Calculated properties

| crystal | symmetry | theory | remark | result |
|---|---|---|---|---|
| LiZn2ScO4 | Aem2 | PBEsol | - | volume 12.0 Å³/atom |
| Pb3Zn4Te7 | Cm | SevenNet-l3i5 (machine-learned potential) | without LO-TO splitting | top optical phonon 174 cm-1 |
| CaBiSeS | R3m | mBEEF | - | energy of formation -0.95 eV/atom |
| C9H10As2 | P21 | rVV10 | - | energy of formation 0.10 eV/atom |